Formula	System	Theory	Remark	Change in adsorption energy relative to the clean surface (positive = weaker binding) [eV]
Ru(CO)$_2$ on N-precovered Ru(0001) (3.9 N/nm²)	1.02 nm² of surface per periodic cell	optB88-vdW//rev-vdW-DF2	the same calculation in rev-vdW-DF2 missed its lab check on clean surfaces; a ligand is bound by another atom than usual; the search may have missed a lower arrangement of the layer	0.34
atomic hydrogen on Mo(321) at a preadsorbed ethylbenzene coverage of 1.8 nm⁻²	1.67 nm² cell, PhEt: ethylbenzene	r2SCAN+rVV10//rev-vdW-DF2	the same calculation in rev-vdW-DF2 missed its lab check on clean surfaces; the clean surface's cell may differ in width	0.03
SiH$_3$SiH$_2$SiH$_2$ adsorbed on the N(CH$_3$)$_2$-precovered Si-terminated Mo$_3$Si(110) surface (3.7 N(CH$_3$)$_2$/nm²)	1.35 nm² of surface per periodic cell	optB88-vdW//rev-vdW-DF2	the same calculation in rev-vdW-DF2 missed its lab check on clean surfaces; the layer rearranges into a higher form than its reference, and a lower one may exist; an adsorbate has partly split; the search may have missed a lower arrangement of the layer	0.26